Hf4Y3LaO14 in R-3m, (0001) biaxial strain, ε = -1.5% by GGA-PBEsol -> electron effective mass m* 0.66 mₑ
Mn7NiN2 in P4/mmm by GGA-PBEsol (remark: doubtful) -> mean atomic volume 10 Å^3/atom
NbYBa2O6 in Fm-3m, (001) biaxial strain, ε = +2.4% by r2SCAN meta-GGA (remark: doubtful) -> orientationally averaged effective hole mass (harmonic average) 1.506 mₑ
HgPbTe2 in C2/m by r²SCAN-L -> near-Fermi-level density of states (DOS, window half-width ≈ 0.2 eV) 0.276 states/eV per atom
AlZnZr2 in P4/mmm by SevenNet-l3i5 (machine-learned potential) (remark: doubtful: it relaxed to a cell whose proportions differ from the given one's by over 8%; without LO-TO splitting) -> highest optical phonon frequency at Γ 301 cm⁻¹
Ru3Ga in Pm-3m by GGA-PBEsol (remark: without LO-TO splitting) -> highest optical phonon frequency at Γ 226 cm⁻¹
Au2Cr in Pnma by TM (remark: not the ground state) -> near-Fermi-level density of states (DOS, window half-width ≈ 0.4 eV) 0.768 states/eV per atom, DOS spin polarization near E_F 44.96 %, maximum local spin moment 3.573 μB
PdScLiGe in P4/nmm by r2SCAN meta-GGA -> mean atomic volume 17 Å^3/atom